PBEsol gives a neutral O vacancy (next to 2 Ge and 1 Si) in GeSiO4 (space group I41md) (48-atom cell, from the pure elements) an E$_{f}$ of 4.99 eV.
r2SCAN gives a neutral Be-site vacancy (VBe) in tetragonal BeH$_{2}$ (space group I$\bar{4}$2d) (48-atom cell, Be-rich) an E$_{f}$ of 2.58 eV.
HSE06 predicts that a neutral Te-site vacancy (VTe) (3-fold site) in rhombohedral Sn$_{2}$Te$_{3}$ (space group R$\bar{3}$m) (35-atom cell, Sn-rich) (remark: doubtful: it includes the strain energy of another functional's geometry) has an E$_{f}$ of 0.41 eV.
LAK predicts that neutral Si on the Ge site (SiGe) (site 2 of 3) in orthorhombic ordered Sn$_{0.375}$Si$_{0.125}$Ge$_{0.5}$ (space group Amm2) (32-atom cell, from the pure elements) (remark: doubtful: it includes the strain energy of another functional's geometry) has an E$_{f}$ of 0.09 eV.
HSE06 gives a neutral Mo-site vacancy (VMo) (site 2 of 2) in tetragonal ordered W$_{0.625}$Mo$_{0.375}$ (space group P4/mmm) (32-atom cell, Mo-rich) (remark: doubtful: it includes the strain energy of another functional's geometry) an E$_{f}$ of 4.35 eV.
MACE-MPA-0 (machine-learned potential) predicts that the neutral O self-interstitial (O$_{i}$) in rhombohedral ordered Mg$_{0.5}$Zn$_{0.5}$Ga$_{2}$O$_{4}$ (space group R3m) (28-atom cell, from the pure elements) has an E$_{f}$ of 2.17 eV.
HSE06+D3(BJ) predicts that neutral Mo on the vanadium site (Mo$_{V}$) in hexagonal ordered VW$_{0.5}$Mo$_{0.5}$S$_{4}$ (space group P$\bar{6}$m2) (36-atom cell, from the pure elements) (remark: doubtful: it includes the strain energy of another functional's geometry) has an E$_{f}$ of 0.71 eV.
r2SCAN predicts that a neutral interstitial N atom (N$_{i}$) in monoclinic Mg$_{6}$Pd$_{5}$Sn (space group C2/m) (24-atom cell, from the pure elements) has an E$_{f}$ of 0.74 eV.
HSE06 gives a neutral Si vacancy (site 1 of 2) in CsSiTe3 (space group Cc) (40-atom cell, from the pure elements) (remark: doubtful: it includes the strain energy of another functional's geometry) an E$_{f}$ of 1.27 eV.
r2SCAN predicts that a neutral Ge-on-Cu antisite (site 1 of 3) in Cu5Ge (space group Cmmm) (36-atom cell, Ge-rich) (remark: doubtful) has an E$_{f}$ of 0.94 eV.
r2SCAN+SOC predicts that a neutral Sb-site vacancy (VSb) in orthorhombic La$_{5}$Si$_{2}$Sb (space group Fmmm) (32-atom cell, from the pure elements) (remark: doubtful: it includes the strain energy of another functional's geometry) has an E$_{f}$ of 4.22 eV.
rVV10 predicts that the neutral Mo self-interstitial (Mo$_{i}$) in trigonal TaMoS$_{2}$Se$_{2}$ (space group P3m1) (36-atom cell, from the pure elements) (remark: doubtful: the cells may differ in a second way, such as a distortion that only some of them made, so their differences needn't come from the stated change) has an E$_{f}$ of 2.58 eV.